Calculated properties

Crystal, Space group, Functional, Cell volume per atom [Å^3/atom]
Ca2MgPd2, Immm, HSEsol, 22.3
InGa3Te3S, P3m1, SCAN+rVV10, 29.5